crystal, case, method, remark, result
amorphous Si3N4 with 4.3×10¹⁴ cm⁻² NH2 and 4.3×10¹⁴ cm⁻² NH, "bis(tert-butylimido)bis(dimethylamido)molybdenum adsorbed on a full inhibitor layer of acetylacetone (enol) (bound by Hacac + NH2* → C5H7O2* + NH3; 3.4 per nm²), slab cell with a surface area of 1.16 nm²", transition-state theory on optB88-vdW//r2SCAN+rVV10, not checked against measurements; crowded by its periodic images; one patch of a glass that a learned potential made; the slab has a lower form; with estimated vibrations, "activation energy of non-dissociative desorption at 250 °C (Arrhenius) 1.07 eV; log10[k_des,mol (s⁻¹)] at 150 °C 6.9; log10[k_des,mol (s⁻¹)] at 250 °C 9.4; log10[k_des,mol (s⁻¹)] at 350 °C 11.0"
CCHCCH2O(a) → CCHCCHO(a) + H(a) on the Ru(10-11) facet, -, r2SCAN+rVV10//rev-vdW-DF2, the same calculation in rev-vdW-DF2 missed its lab check, activation energy from the adsorbed reactant 0.41 eV
bixbyite In2O3, "pair made of a missing In atom and a missing O atom, charge 0, spin 1/2, on the In site with 6 O at a mean 2.19 Å, about C1 symmetry, nucleus: In with 6 O at 2.11 to 2.22 Å, 4.66 Å from the atom with the most spin", DD-PBE0 on HSE06 geometries, this charge is never the stable one; the isotropic part lacks core polarization, A_iso(¹¹⁵In) -11.7 MHz; anisotropic ¹¹⁵In hyperfine interaction constant b (A∥ = a + 2b) 0.54 MHz
pristine iridium (111) substrate, "Br atom (bonded to 3 Ir of the surface) of adsorbed atomic Br, 0.98 nm⁻² coverage", PBEsol ΔSCF on r2SCAN+rVV10 geometries, not checked against measurements, Br 3d5/2 XPS chemical shift referenced to Br bonded to H in the free HBr molecule after addition of the adsorbate-free surface's work function -2.34 eV
the gas-phase reaction Li(OiPr) → Li(OH) + propene, -, CCSD(T)//PBE0-D3(BJ), not checked against measurements, ΔH_298K for the reaction 59.8 kJ mol⁻¹
otherwise H-covered Si(110), "reaction SiCl4(g) → SiCl3* + Cl* (dissociative adsorption) at two bonded surface atoms (bare Si and bare Si), 1.25 nm² cell", HSE06-D3(BJ)//r2SCAN+rVV10 with a ωB97M-V cluster correction, r2SCAN+rVV10 missed its lab check on barriers, activation energy from the adsorbed state 0.42 eV; E_TS relative to separated reactants -0.06 eV; reverse barrier 2.30 eV; overall kinetic barrier (largest cumulative energy climb between any state and a later one) 0.42 eV
SiH2OH* dissociation into SiH2* and OH* on Mo(321), -, rev-vdW-DF2, -, "TS O···Si distance (bond cleavage) 2.11 angstrom; imaginary frequency of the transition state (magnitude, rigid slab) 199 1/cm; net adsorbate charge at the transition state from Bader analysis -0.76 e; ZPE difference between transition state and initial state -0.01 eV"
amorphous HfO2 with 6.7×10¹⁴ OH/cm², "reaction O-H* + MoCl5 → O-MoCl4* + HCl at a full inhibitor layer of acetic acid (bound by AcOH + OH* → C2H3O2* + H2O; 6.7 per nm²), less one molecule per cell,, 1.19 nm² supercell, gas pressure 10 Pa", transition-state theory on optB88-vdW//r2SCAN+rVV10, "not checked against measurements; a surface atom is drawn up, over an unknown barrier; from a constrained structure, not a true saddle; one patch of a glass that a learned potential made; other bonds change too; with estimated vibrations", "log10 of the site-normalized net reaction rate in s⁻¹ at 250 °C, with competing channels neglected -16.7; log10 of the site-normalized net reaction rate in s⁻¹ at 400 °C, with competing channels neglected -13.4; log10 of the site-normalized net reaction rate in s⁻¹ at 550 °C, with competing channels neglected -11.3"